Calculated properties

compound & symmetry & case & method & result \\
\hline
V$_{2}$Al$_{3}$ & C2/m & neutral Al antisite on the vanadium site (Al$_{\mathrm{V}}$), 30 atoms per supercell & DFT-LDA & mean density of states in a window of roughly ±0.4 eV centred on E$_{F}$ 0.521 states/eV per atom \\
ordered Hf$_{0.6}$Zr$_{0.4}$N & Cm & neutral Hf antisite on the Zr site (Hf$_{\mathrm{Zr}}$) (site 1 of 2), 30 atoms per supercell & HSE06 hybrid DFT & mean density of states in a window of roughly ±0.4 eV centred on E$_{F}$ 0.258 states/eV per atom \\
RuPd$_{2}$O$_{6}$ & P-31m & - & DFT-LDA & mean density of states in a window of roughly ±0.4 eV centred on E$_{F}$ 0.549 states/eV per atom; spin polarisation of the electronic states near the Fermi level -45.90 %; highest spin moment of any atom 0.880 μ_B \\
Hf2NbTe2 & I4/mmm & neutral Hf-on-Te antisite, 25-atom cell & rev-vdW-DF2 & mean density of states in a window of roughly ±0.4 eV centred on E$_{F}$ 0.588 states/eV per atom \\